Relaxed structures from a DFT study of SiH3N(CH3)2 adsorbed on Co/Si-terminated CoSi(100) precovered with 4.3 PF3 per nm²

They can include metastable forms and reference structures, such as a clean host or a free molecule. Learned potentials proposed many of the starting structures, and made any amorphous part.

A slab (C2Co48F15H9NP5Si49), relaxed in rev-vdW-DF2 with the first 48 atoms held:
129
Lattice="12.4992 0 0 -3.1248 9.3744 0 0 0 27.5" pbc="T T F"
Co 0 2.219 6
Co 6.25 2.219 6
Co 3.125 5.344 6
Co 9.374 5.344 6
Co 0 8.469 6
Co 6.25 8.469 6
Si 0.983 0 6.055
Si 7.232 0 6.055
Si 4.107 3.125 6.055
Si 10.357 3.125 6.055
Si 0.983 6.25 6.055
Si 7.232 6.25 6.055
Si 4.687 0.58 6.874
Si 10.937 0.58 6.874
Co 2.468 1.562 6.929
Co 8.718 1.562 6.929
Si 1.562 3.704 6.874
Si 7.812 3.704 6.874
Co -0.657 4.687 6.929
Co 5.593 4.687 6.929
Si -1.562 6.829 6.874
Si 4.687 6.829 6.874
Co 2.468 7.812 6.929
Co 8.718 7.812 6.929
Co 4.687 2.468 8.21
Co 10.937 2.468 8.21
Co 1.562 5.593 8.21
Co 7.812 5.593 8.21
Co -1.562 8.718 8.21
Co 4.687 8.718 8.21
Si 0.58 1.562 8.264
Si 6.829 1.562 8.264
Si 3.704 4.687 8.264
Si 9.954 4.687 8.264
Si 0.58 7.812 8.264
Si 6.829 7.812 8.264
Co 5.344 0 9.138
Co 11.594 0 9.138
Si 3.125 0.983 9.084
Si 9.374 0.983 9.084
Co 2.219 3.125 9.138
Co 8.469 3.125 9.138
Si 0 4.107 9.084
Si 6.25 4.107 9.084
Co -0.906 6.25 9.138
Co 5.344 6.25 9.138
Si 3.125 7.232 9.084
Si 9.374 7.232 9.084
Co 0.02 2.223 10.425
Co 6.265 2.221 10.42
Co 3.14 5.341 10.42
Co 9.389 5.344 10.423
Co 0.009 8.47 10.42
Co 6.266 8.468 10.42
Si 0.983 0.014 10.496
Si 7.239 0.003 10.489
Si 4.111 3.127 10.486
Si 10.368 3.125 10.494
Si 0.987 6.253 10.485
Si 7.236 6.256 10.49
Si 4.696 0.572 11.291
Si 10.958 0.56 11.304
Co 2.464 1.565 11.344
Co 8.714 1.565 11.338
Si 1.579 3.684 11.316
Si 7.834 3.694 11.288
Co 5.591 4.685 11.338
Si -1.545 6.823 11.286
Si 4.704 6.811 11.295
Co 2.46 7.821 11.332
Co 8.708 7.813 11.344
Co -0.661 4.688 11.351
Co 4.732 2.445 12.591
Co 10.986 2.426 12.605
Co 1.602 5.582 12.59
Co 7.846 5.565 12.6
Co -1.531 8.7 12.603
Co 4.729 8.679 12.601
Si 3.71 4.616 12.849
Si 6.851 1.493 12.86
Si 9.976 4.612 12.865
Si 6.834 7.723 12.9
Si 0.588 7.763 12.856
Si 0.602 1.494 12.951
Si 3.195 0.907 13.434
Si 9.436 0.884 13.415
Si 0.087 4.017 13.441
Si 6.34 3.986 13.407
Si 3.178 7.141 13.409
Si 9.457 7.114 13.403
Co -0.892 6.139 13.544
Co 2.232 9.262 13.547
Co 2.23 3.024 13.562
Co 8.492 3.004 13.556
Co 5.329 6.085 13.571
Co 8.456 9.213 13.586
H 2.626 3.48 15.073
P 5.635 0.169 15.563
P 8.799 3.259 15.581
P 5.179 5.943 15.619
P -0.609 6.429 15.557
P 8.36 9.066 15.641
F 5.492 1.653 16.11
F 0.862 6.273 16.129
F 10.256 3.024 16.16
F 8.553 4.694 16.201
F -0.926 7.853 16.177
F 3.909 9.204 16.218
H 2.384 1.288 16.302
Si 1.927 2.696 16.328
H 0.477 2.992 16.265
F 3.73 6.044 16.275
F 8.556 7.652 16.336
F 10.135 0.087 16.375
F 5.601 4.601 16.367
F -0.048 0.485 16.615
F 5.894 6.94 16.61
F 8.028 2.44 16.686
F -1.329 5.581 16.681
F 1.615 8.866 16.678
N 2.489 3.352 17.807
H 4.066 1.966 18.018
H 0.873 4.688 18.035
H 4.51 3.644 18.424
H 2.468 5.406 18.389
C 3.702 2.895 18.471
C 1.86 4.488 18.466
H 3.482 2.698 19.535
H 1.727 4.255 19.537

A slab (C2Co48F15H9NP5Si49), relaxed in rev-vdW-DF2 with the first 48 atoms held:
129
Lattice="12.4992 0 0 -3.1248 9.3744 0 0 0 27.5" pbc="T T F"
Co 0 2.219 6
Co 6.25 2.219 6
Co 3.125 5.344 6
Co 9.374 5.344 6
Co 0 8.469 6
Co 6.25 8.469 6
Si 0.983 0 6.055
Si 7.232 0 6.055
Si 4.107 3.125 6.055
Si 10.357 3.125 6.055
Si 0.983 6.25 6.055
Si 7.232 6.25 6.055
Si 4.687 0.58 6.874
Si 10.937 0.58 6.874
Co 2.468 1.562 6.929
Co 8.718 1.562 6.929
Si 1.562 3.704 6.874
Si 7.812 3.704 6.874
Co -0.657 4.687 6.929
Co 5.593 4.687 6.929
Si -1.562 6.829 6.874
Si 4.687 6.829 6.874
Co 2.468 7.812 6.929
Co 8.718 7.812 6.929
Co 4.687 2.468 8.21
Co 10.937 2.468 8.21
Co 1.562 5.593 8.21
Co 7.812 5.593 8.21
Co -1.562 8.718 8.21
Co 4.687 8.718 8.21
Si 0.58 1.562 8.264
Si 6.829 1.562 8.264
Si 3.704 4.687 8.264
Si 9.954 4.687 8.264
Si 0.58 7.812 8.264
Si 6.829 7.812 8.264
Co 5.344 0 9.138
Co 11.594 0 9.138
Si 3.125 0.983 9.084
Si 9.374 0.983 9.084
Co 2.219 3.125 9.138
Co 8.469 3.125 9.138
Si 0 4.107 9.084
Si 6.25 4.107 9.084
Co -0.906 6.25 9.138
Co 5.344 6.25 9.138
Si 3.125 7.232 9.084
Si 9.374 7.232 9.084
Co 0.016 2.223 10.424
Co 6.263 2.22 10.423
Co 3.139 5.343 10.426
Co 9.388 5.344 10.416
Co 0.017 8.468 10.416
Co 6.263 8.471 10.422
Si 0.99 0.003 10.484
Si 7.236 0.007 10.49
Si 4.113 3.129 10.495
Si 10.359 3.134 10.488
Si 0.986 6.253 10.492
Si 7.238 6.253 10.49
Si 4.707 0.559 11.3
Si 10.952 0.575 11.289
Co 2.471 1.558 11.335
Co 8.71 1.565 11.347
Si 1.587 3.688 11.307
Si 7.827 3.688 11.3
Co -0.665 4.692 11.34
Co 5.586 4.692 11.349
Si -1.551 6.814 11.293
Si 4.707 6.817 11.293
Co 2.465 7.808 11.343
Co 8.711 7.822 11.339
Co 4.726 2.432 12.607
Co 10.968 2.451 12.594
Co 1.597 5.57 12.604
Co 7.855 5.56 12.597
Co -1.517 8.687 12.588
Co 4.729 8.693 12.595
Si 0.597 1.506 12.836
Si 6.841 1.486 12.892
Si 3.721 4.607 12.893
Si 9.962 4.615 12.889
Si 0.592 7.74 12.888
Si 6.853 7.756 12.857
Si 3.198 0.881 13.424
Si 9.459 0.877 13.425
Si 0.071 4.009 13.413
Si 6.311 4.013 13.431
Si 3.219 7.111 13.415
Si 9.434 7.149 13.421
Co 2.208 2.988 13.562
Co 8.468 2.981 13.572
Co -0.918 6.124 13.555
Co 5.38 6.144 13.568
Co 2.237 9.217 13.565
Co 8.496 9.28 13.557
H 1.925 2.733 15.095
P 12.022 0.27 15.551
P 8.534 3.06 15.634
P -0.851 6.182 15.61
P 5.787 6.489 15.567
P 2.366 9.245 15.619
H 2.796 5.178 15.716
H 4.293 3.154 15.905
Si 2.918 3.724 15.977
F 1.001 0.023 16.077
F 11.89 1.758 16.091
F 7.277 6.299 16.07
F 5.566 7.955 16.125
F 6.56 0.787 16.334
F 9.446 4.133 16.348
F 0.16 7.154 16.346
F -0.467 4.88 16.431
F 2.702 7.931 16.448
F 4.248 0.337 16.491
F 9.021 1.821 16.492
F 7.215 3.38 16.454
F -2.124 6.596 16.454
F 8.146 8.94 16.744
F 5.099 5.73 16.776
N 2.245 3.513 17.539
H 2.495 1.416 17.558
H 1.881 5.575 17.823
C 2.143 2.225 18.206
C 1.796 4.625 18.364
H 1.095 2.009 18.483
H 0.745 4.492 18.675
H 2.748 2.214 19.131
H 2.415 4.694 19.278

A slab (C2Co48F15H9NP5Si49), relaxed in rev-vdW-DF2 with the first 48 atoms held:
129
Lattice="12.4992 0 0 -3.1248 9.3744 0 0 0 27.5" pbc="T T F"
Co 0 2.219 6
Co 6.25 2.219 6
Co 3.125 5.344 6
Co 9.374 5.344 6
Co 0 8.469 6
Co 6.25 8.469 6
Si 0.983 0 6.055
Si 7.232 0 6.055
Si 4.107 3.125 6.055
Si 10.357 3.125 6.055
Si 0.983 6.25 6.055
Si 7.232 6.25 6.055
Si 4.687 0.58 6.874
Si 10.937 0.58 6.874
Co 2.468 1.562 6.929
Co 8.718 1.562 6.929
Si 1.562 3.704 6.874
Si 7.812 3.704 6.874
Co -0.657 4.687 6.929
Co 5.593 4.687 6.929
Si -1.562 6.829 6.874
Si 4.687 6.829 6.874
Co 2.468 7.812 6.929
Co 8.718 7.812 6.929
Co 4.687 2.468 8.21
Co 10.937 2.468 8.21
Co 1.562 5.593 8.21
Co 7.812 5.593 8.21
Co -1.562 8.718 8.21
Co 4.687 8.718 8.21
Si 0.58 1.562 8.264
Si 6.829 1.562 8.264
Si 3.704 4.687 8.264
Si 9.954 4.687 8.264
Si 0.58 7.812 8.264
Si 6.829 7.812 8.264
Co 5.344 0 9.138
Co 11.594 0 9.138
Si 3.125 0.983 9.084
Si 9.374 0.983 9.084
Co 2.219 3.125 9.138
Co 8.469 3.125 9.138
Si 0 4.107 9.084
Si 6.25 4.107 9.084
Co -0.906 6.25 9.138
Co 5.344 6.25 9.138
Si 3.125 7.232 9.084
Si 9.374 7.232 9.084
Co 0.009 2.224 10.421
Co 6.271 2.224 10.421
Co 3.132 5.341 10.423
Co 9.39 5.351 10.425
Co 0.014 8.464 10.419
Co 6.264 8.472 10.418
Si 0.984 0.002 10.477
Si 7.243 0.004 10.49
Si 4.11 3.134 10.483
Si 10.367 3.142 10.502
Si 0.98 6.234 10.509
Si 7.235 6.262 10.491
Si 4.718 0.56 11.273
Si 10.946 0.579 11.297
Co 2.472 1.542 11.326
Co 8.718 1.579 11.34
Si 1.566 3.669 11.309
Si 7.833 3.705 11.291
Co 5.586 4.693 11.34
Si -1.551 6.823 11.298
Si 4.701 6.812 11.296
Co 2.463 7.806 11.34
Co 8.699 7.829 11.341
Co -0.67 4.692 11.385
Co 4.741 2.429 12.574
Co 10.983 2.456 12.625
Co 1.574 5.506 12.628
Co 7.843 5.578 12.601
Co -1.529 8.715 12.581
Co 4.726 8.679 12.599
Si 0.576 1.524 12.842
Si 6.855 1.492 12.863
Si 3.728 4.593 12.888
Si 9.97 4.64 12.9
Si 0.606 7.727 12.864
Si 6.831 7.74 12.91
Si 3.243 0.832 13.384
Si 9.424 0.903 13.413
Si 6.325 3.996 13.407
Si 3.174 7.111 13.419
Si 9.425 7.162 13.412
Co 2.3 2.934 13.512
Co 2.248 9.244 13.542
Co 8.472 3.02 13.566
Si 0.032 4.023 13.619
Co 5.331 6.099 13.579
Co -0.926 6.203 13.564
Co 8.451 9.261 13.57
H 2.271 2.029 14.737
H 0.195 3.879 15.277
Si 1.965 3.805 15.489
P 5.658 0.145 15.559
P 11.505 0.115 15.618
P 8.689 3.33 15.596
P 5.347 6.081 15.642
P -0.909 6.64 15.586
H 2.154 5.264 15.675
F -0.96 8.179 15.988
F 5.334 1.571 16.174
F 10.141 3.305 16.23
F 8.239 4.73 16.174
F 3.982 9.358 16.164
F 10.097 0.365 16.314
F -0.247 1.358 16.267
F 5.412 4.699 16.427
F 6.479 6.835 16.447
H 2.487 1.128 16.528
F 10.426 6.152 16.534
F 4.12 6.664 16.467
F 0.266 6.259 16.58
F 8.883 8.406 16.648
F 7.984 2.448 16.696
F 1.769 8.666 16.652
N 2.285 3.168 17.041
C 2.459 1.774 17.413
H 2.194 5.104 17.895
H 3.406 1.648 17.963
H 1.633 1.428 18.057
C 2.28 4.056 18.204
H 3.221 3.934 18.767
H 1.438 3.815 18.877

A slab (C2Co48F15H9NP5Si49), relaxed in rev-vdW-DF2 with the first 48 atoms held:
129
Lattice="12.4992 0 0 -3.1248 9.3744 0 0 0 27.5" pbc="T T F"
Co 0 2.219 6
Co 6.25 2.219 6
Co 3.125 5.344 6
Co 9.374 5.344 6
Co 0 8.469 6
Co 6.25 8.469 6
Si 0.983 0 6.055
Si 7.232 0 6.055
Si 4.107 3.125 6.055
Si 10.357 3.125 6.055
Si 0.983 6.25 6.055
Si 7.232 6.25 6.055
Si 4.687 0.58 6.874
Si 10.937 0.58 6.874
Co 2.468 1.562 6.929
Co 8.718 1.562 6.929
Si 1.562 3.704 6.874
Si 7.812 3.704 6.874
Co -0.657 4.687 6.929
Co 5.593 4.687 6.929
Si -1.562 6.829 6.874
Si 4.687 6.829 6.874
Co 2.468 7.812 6.929
Co 8.718 7.812 6.929
Co 4.687 2.468 8.21
Co 10.937 2.468 8.21
Co 1.562 5.593 8.21
Co 7.812 5.593 8.21
Co -1.562 8.718 8.21
Co 4.687 8.718 8.21
Si 0.58 1.562 8.264
Si 6.829 1.562 8.264
Si 3.704 4.687 8.264
Si 9.954 4.687 8.264
Si 0.58 7.812 8.264
Si 6.829 7.812 8.264
Co 5.344 0 9.138
Co 11.594 0 9.138
Si 3.125 0.983 9.084
Si 9.374 0.983 9.084
Co 2.219 3.125 9.138
Co 8.469 3.125 9.138
Si 0 4.107 9.084
Si 6.25 4.107 9.084
Co -0.906 6.25 9.138
Co 5.344 6.25 9.138
Si 3.125 7.232 9.084
Si 9.374 7.232 9.084
Co 0.015 2.223 10.428
Co 6.257 2.214 10.421
Co 3.141 5.344 10.413
Co 9.387 5.345 10.417
Co 0.017 8.48 10.42
Co 6.271 8.474 10.424
Si 0.992 0.016 10.501
Si 7.237 0.009 10.487
Si 4.106 3.11 10.505
Si 10.358 3.131 10.491
Si 0.983 6.263 10.474
Si 7.245 6.255 10.49
Si 4.71 0.554 11.31
Si 10.961 0.574 11.296
Co 8.703 1.563 11.346
Si 1.57 3.7 11.286
Si 7.827 3.683 11.296
Co -0.678 4.697 11.336
Co 5.59 4.684 11.326
Si -1.553 6.818 11.296
Si 4.717 6.819 11.274
Co 2.468 7.808 11.33
Co 2.459 1.567 11.397
Co 8.717 7.821 11.354
Co 4.7 2.401 12.631
Co 10.961 2.446 12.602
Co 1.598 5.592 12.56
Co 7.856 5.551 12.598
Co -1.522 8.684 12.6
Co 4.738 8.686 12.59
Si 3.73 4.641 12.823
Si 0.605 1.526 12.906
Si 6.83 1.466 12.91
Si 9.956 4.604 12.906
Si 0.586 7.743 12.88
Si 6.86 7.74 12.87
Si 9.452 0.871 13.414
Si 0.057 4.025 13.405
Si 6.298 3.994 13.395
Si 3.236 7.089 13.38
Si 9.448 7.136 13.444
Si 3.188 0.834 13.521
Co 5.377 6.123 13.533
Co 8.446 2.966 13.582
Co 2.193 3.158 13.556
Co -0.904 6.117 13.564
Co 2.27 9.163 13.575
Co 8.49 9.258 13.564
H 2.249 3.937 14.873
H 2.923 0.782 15.103
Si 3.051 2.509 15.504
P 11.836 0.184 15.587
P 8.269 2.956 15.642
P -0.679 6.068 15.603
P 5.662 6.318 15.562
P 2.324 8.935 15.629
H 4.521 2.457 15.685
F 0.796 0.258 16.204
F 11.325 1.556 16.196
F 7.074 5.973 16.184
F 0.782 6.092 16.218
F 5.524 7.746 16.227
F 6.812 3.142 16.261
F 2.915 7.597 16.254
F -1.174 4.813 16.429
F 8.669 1.681 16.489
F -1.322 7.163 16.544
F 0.999 8.915 16.514
F 6.258 0.545 16.566
H 0.54 3.276 16.621
F 8.968 4.024 16.561
F 4.78 5.503 16.595
F 8.097 8.609 16.687
N 2.489 2.665 17.104
C 1.151 3.062 17.501
H 4.354 2.059 17.9
H 0.653 2.262 18.077
H 1.193 3.967 18.131
C 3.328 2.265 18.23
H 2.926 1.36 18.72
H 3.359 3.078 18.975

A slab (C2Co48F15H9NP5Si49), relaxed in rev-vdW-DF2 with the first 48 atoms held:
129
Lattice="12.4992 0 0 -3.1248 9.3744 0 0 0 27.5" pbc="T T F"
Co 0 2.219 6
Co 6.25 2.219 6
Co 3.125 5.344 6
Co 9.374 5.344 6
Co 0 8.469 6
Co 6.25 8.469 6
Si 0.983 0 6.055
Si 7.232 0 6.055
Si 4.107 3.125 6.055
Si 10.357 3.125 6.055
Si 0.983 6.25 6.055
Si 7.232 6.25 6.055
Si 4.687 0.58 6.874
Si 10.937 0.58 6.874
Co 2.468 1.562 6.929
Co 8.718 1.562 6.929
Si 1.562 3.704 6.874
Si 7.812 3.704 6.874
Co -0.657 4.687 6.929
Co 5.593 4.687 6.929
Si -1.562 6.829 6.874
Si 4.687 6.829 6.874
Co 2.468 7.812 6.929
Co 8.718 7.812 6.929
Co 4.687 2.468 8.21
Co 10.937 2.468 8.21
Co 1.562 5.593 8.21
Co 7.812 5.593 8.21
Co -1.562 8.718 8.21
Co 4.687 8.718 8.21
Si 0.58 1.562 8.264
Si 6.829 1.562 8.264
Si 3.704 4.687 8.264
Si 9.954 4.687 8.264
Si 0.58 7.812 8.264
Si 6.829 7.812 8.264
Co 5.344 0 9.138
Co 11.594 0 9.138
Si 3.125 0.983 9.084
Si 9.374 0.983 9.084
Co 2.219 3.125 9.138
Co 8.469 3.125 9.138
Si 0 4.107 9.084
Si 6.25 4.107 9.084
Co -0.906 6.25 9.138
Co 5.344 6.25 9.138
Si 3.125 7.232 9.084
Si 9.374 7.232 9.084
Co 0.016 2.222 10.418
Co 6.261 2.21 10.416
Co 3.143 5.349 10.425
Co 9.385 5.349 10.425
Co 0.017 8.474 10.422
Co 6.263 8.468 10.42
Si 0.988 0.011 10.489
Si 7.236 0.001 10.496
Si 4.108 3.127 10.487
Si 10.362 3.131 10.49
Si 7.233 6.248 10.493
Si 0.991 6.258 10.493
Si 4.706 0.571 11.296
Si 10.956 0.565 11.293
Co 2.46 1.567 11.346
Co 8.713 1.571 11.334
Si 1.577 3.689 11.302
Si 7.819 3.694 11.303
Co -0.667 4.693 11.341
Co 5.609 4.652 11.301
Si -1.541 6.823 11.289
Si 4.699 6.805 11.305
Co 8.713 7.81 11.339
Co 2.469 7.814 11.361
Co 10.987 2.438 12.597
Co 4.728 2.457 12.594
Co 1.599 5.562 12.594
Co 7.851 5.576 12.612
Co -1.521 8.7 12.594
Co 4.737 8.711 12.607
Si 0.597 1.491 12.901
Si 6.845 1.523 12.869
Si 3.721 4.634 12.88
Si 9.976 4.62 12.867
Si 0.606 7.749 12.868
Si 6.846 7.752 12.873
Si 3.208 0.888 13.424
Si 9.444 0.898 13.413
Si 0.068 4.021 13.427
Si 6.315 4.043 13.444
Co 5.324 6.167 13.421
Si 9.464 7.123 13.409
Si 3.219 7.143 13.474
Co 2.225 2.995 13.568
Co 8.498 3.008 13.559
Co -0.885 6.142 13.558
Co 8.474 9.227 13.552
Co 2.233 9.28 13.552
P 5.663 0.172 15.582
P 2.318 3.104 15.631
P 8.806 3.262 15.589
P -0.623 6.47 15.581
P 8.423 9.169 15.609
F 5.561 1.648 16.144
F 10.286 3.116 16.138
F -0.897 7.929 16.133
F 8.467 4.667 16.231
F 0.819 6.275 16.201
F 3.941 9.168 16.205
F 3.282 4.153 16.319
F 10.199 0.165 16.357
F 0.021 0.715 16.446
F 8.693 7.809 16.379
F 2.74 1.845 16.495
F 1.01 3.457 16.454
F 8.115 2.373 16.693
F -1.426 5.696 16.695
F 1.643 8.864 16.684
H 11.563 1.786 18.765
H 5.992 8.102 18.755
H 0.96 0.252 18.878
H 7.911 6.57 19.006
H 9.928 1.191 19.15
H -2.435 7.928 19.344
N 8.332 9.124 19.301
C 10.988 1.119 19.433
Si 7.238 7.797 19.517
C -2.744 8.964 19.546
H 11.099 1.507 20.466
H -2.462 9.213 20.589
H 6.848 7.552 20.948

A slab (C2Co48F15H9NP5Si49), relaxed in rev-vdW-DF2 with the first 48 atoms held:
129
Lattice="12.4992 0 0 -3.1248 9.3744 0 0 0 30" pbc="T T F"
Co 0 2.219 6
Co 6.25 2.219 6
Co 3.125 5.344 6
Co 9.374 5.344 6
Co 0 8.469 6
Co 6.25 8.469 6
Si 0.983 0 6.055
Si 7.232 0 6.055
Si 4.107 3.125 6.055
Si 10.357 3.125 6.055
Si 0.983 6.25 6.055
Si 7.232 6.25 6.055
Si 4.687 0.58 6.874
Si 10.937 0.58 6.874
Co 2.468 1.562 6.929
Co 8.718 1.562 6.929
Si 1.562 3.704 6.874
Si 7.812 3.704 6.874
Co -0.657 4.687 6.929
Co 5.593 4.687 6.929
Si -1.562 6.829 6.874
Si 4.687 6.829 6.874
Co 2.468 7.812 6.929
Co 8.718 7.812 6.929
Co 4.687 2.468 8.21
Co 10.937 2.468 8.21
Co 1.562 5.593 8.21
Co 7.812 5.593 8.21
Co -1.562 8.718 8.21
Co 4.687 8.718 8.21
Si 0.58 1.562 8.264
Si 6.829 1.562 8.264
Si 3.704 4.687 8.264
Si 9.954 4.687 8.264
Si 0.58 7.812 8.264
Si 6.829 7.812 8.264
Co 5.344 0 9.139
Co 11.594 0 9.139
Si 3.125 0.983 9.084
Si 9.374 0.983 9.084
Co 2.219 3.125 9.139
Co 8.469 3.125 9.139
Si 0 4.107 9.084
Si 6.25 4.107 9.084
Co -0.906 6.25 9.139
Co 5.344 6.25 9.139
Si 3.125 7.232 9.084
Si 9.374 7.232 9.084
Co 0.014 2.22 10.418
Co 6.262 2.21 10.415
Co 3.143 5.35 10.425
Co 9.385 5.35 10.425
Co 0.016 8.472 10.423
Co 6.263 8.469 10.421
Si 0.986 0.008 10.49
Si 7.236 0.001 10.497
Si 4.108 3.129 10.484
Si 10.362 3.131 10.491
Si 0.991 6.258 10.494
Si 7.233 6.251 10.494
Si 4.706 0.571 11.292
Si 10.956 0.565 11.297
Co 2.46 1.565 11.34
Co 8.713 1.572 11.335
Si 1.576 3.689 11.298
Si 7.819 3.696 11.301
Co -0.668 4.692 11.341
Co 5.608 4.655 11.3
Si -1.542 6.822 11.292
Si 4.698 6.807 11.306
Co 8.712 7.812 11.346
Co 2.469 7.814 11.362
Co 10.986 2.436 12.599
Co 4.728 2.459 12.587
Co 1.599 5.562 12.593
Co 7.85 5.577 12.612
Co -1.523 8.698 12.598
Co 4.737 8.712 12.609
Si 0.594 1.487 12.904
Si 6.846 1.525 12.866
Si 3.72 4.638 12.875
Si 9.978 4.622 12.867
Si 0.608 7.747 12.869
Si 6.847 7.753 12.878
Si 3.209 0.886 13.413
Si 9.441 0.901 13.417
Si 0.072 4.016 13.426
Si 6.313 4.043 13.442
Co 5.322 6.168 13.424
Si 9.464 7.123 13.418
Si 3.217 7.148 13.48
Co 2.232 9.286 13.549
Co 2.228 2.991 13.551
Co 8.497 3.013 13.557
Co -0.881 6.139 13.561
Co 8.471 9.225 13.571
P 5.635 0.209 15.575
P 2.373 3.067 15.605
P 8.797 3.291 15.583
P -0.59 6.459 15.582
P 8.388 9.179 15.633
F 5.516 1.696 16.115
F -0.904 7.904 16.149
F 10.26 3.089 16.152
F 8.519 4.725 16.19
F 0.873 6.316 16.165
F 3.903 9.227 16.233
F 3.481 3.98 16.264
F 10.133 0.113 16.356
F 8.703 7.845 16.432
F -0.086 0.777 16.494
F 2.658 1.761 16.459
F 1.141 3.57 16.465
F 8.047 2.462 16.695
F -1.331 5.647 16.711
F 1.594 8.922 16.673
H 3.737 6.485 17.373
Si 3.324 6.432 18.817
H 3.439 2.871 18.962
H 2.187 7.369 19.037
H 1.069 3.653 19.094
H 4.743 4.067 19.164
N 2.795 4.861 19.307
H 0.758 5.375 19.432
C 3.74 3.781 19.513
H 4.517 6.843 19.625
C 1.426 4.534 19.658
H 3.82 3.512 20.585
H 1.33 4.3 20.737
